formula  space group  case  theory  remark  magnetic moment [μB/atom]
Nb3VS8  Pmm2, No. 25  -  LDA  -  0.05
CrOI  -  sheet  r2SCAN  not the ground state  1.00
WVS4  P-6m2  -  PBE+D3(BJ)  -  0.12
ordered Ba0.5Sr0.5RuO3  Imm2, No. 44  -  PBE  -  0.39
AlCo  Pm-3m, No. 221  at the lattice parameters of TiCo  optB86b-vdW  -  0.00
Co8Pt4Ge5  I4/m  -  PBE  -  0.32
Co5Pt3Ni2  P2/m  -  LDA  doubtful  1.06
Pb2CoZnS4  P4/mmm  -  r2SCAN  -  0.26
SrMnOTe  Cmcm, No. 63  -  HSEsol  -  1.06
Fe3NiB4  Cm  -  PBEsol  -  0.22
GaVCGe  P3m1, No. 156  -  LDA  -  0.13
L10 AlMn  -  -  PBE  -  1.17
MnFeB8  C2/m, No. 12  at the lattice parameters of MoFeB8  PBE  -  0.05
Mn4Ga3Al  Pmmm  -  RPBE  -  1.31
CoAu6Si  P4/mmm, No. 123  -  PBEsol  -  0.00
FePtPd2  F-43m  -  PBE  -  0.99